Computed values

* freestanding hexagonal BN monolayer with one B atom replaced by Ga and one H atom adsorbed next to it: HSE06 hybrid DFT (remark: such sites, shapes and spins missed their lab check) net atomic charge of Ga from Bader analysis, charge state -1 1.60 e, minimum H–Ga distance for defect charge -1 1.56 Å, net atomic charge of H from Bader analysis, charge state -1 -0.44 e